Simulation summary

Crystal & System & Theory & Remark & Result \\
\hline
GB diffusion of S in the Σ5 (210)[001] symmetric tilt GB of fcc Cu & - & GGA-PBEsol & the same calculation in r2SCAN missed its lab check & activation energy including any defect formation (along [001]) 0.81 eV; activation energy including any defect formation (along [1-20]) 1.26 eV; activation energy in the easiest direction minus the bulk's -0.80 eV; activation energy in the easiest direction minus the bulk's, plus the segregation energy -1.87 eV \\
single Sc adatom on suspended graphene with a tetravacancy made by removing one C atom and its three neighbours, each of its 6 edge atoms terminated by one H & - & RPBE on r2SCAN+rVV10 geometries & not checked against measurements; leaving the opening costs more & barrier to pass through the sheet from where it lands 0.29 eV \\
Cu substituting for one Si atom in the outermost atomic layer of Si-terminated Mo3Si(110) & - & BEEF-vdW on rescaled rev-vdW-DF2 geometries & the same calculation in rev-vdW-DF2 missed its lab check on pure metals & substitution energy (Cu taken from solid Cu, Si returned to solid Si) 1.66 eV; segregation energy (from the like site 3.2 Å deep, negative if this site is favored) 0.17 eV \\
N2 + chlorinated monoclinic HfO2(-111) system with 2.3 terminal and 6.9 bridging Cl per nm² & coverage 0.76 × 10¹⁴ cm⁻², molecular state & HSE06-D3//r2SCAN+rVV10 & not checked against measurements & adsorption energy (negative if bound) -0.15 eV \\